Simulation summary

When a (110)-oriented surface of MoGeSi in I4mm (6.9 Å film) is calculated with DFT-PBEsol, the work function Φ is 4.29 eV. When the (11-20) surface of YInP2 in R-3m (6.0 Å film) is calculated with DFT-PBE, the work function Φ is 4.16 eV. When a (11-20)-oriented surface of GeSiCSn in P3m1 (5.6 Å film) is calculated with DFT (LDA), the work function Φ is 5.12 eV. When a (110)-oriented surface of molybdenum tetraboride in Immm (10.1 Å film) is calculated with DFT-PBE, the work function Φ is 5.03 eV.